Computed values

- clean (111) surface of copper, surface Cu atom (bonded to H and 9 Cu, and to Al of the adsorbate; 0.1 Å above the adsorbate-free surface's top heavy atom; one of 2 alike) beside intact adsorbed AlH3(NEtMe2), coverage 1.14 × 10¹⁴ cm⁻²: RPBE ΔSCF on r²SCAN+rVV10 geometries (remark: its lab check passed, but had no case like this; at best metastable, as a reacted form is lower) Cu 2p3/2 binding energy (referenced to the Fermi level, calibrated to one measured line) 933.25 eV, Cu 2p3/2 binding energy shift relative to the substrate peak 0.44 eV